Calculated properties

PBEsol on HSE06 geometries gives the point defect Pt_Si in Si (charge -1, spin 1/2, about C1 symmetry, nucleus: Si with 4 Si at 2.35 to 2.36 Å, 5.97 Å from the atom with the most spin, mean of 2 alike) (remark: not the lowest state that a search found; the ground state is unsure; the isotropic part lacks core polarization) a ²⁹Si isotropic hyperfine coupling constant of -38.6 MHz and an A_dip(²⁹Si) (A∥ = A_iso + 2A_dip) of -3.01 MHz.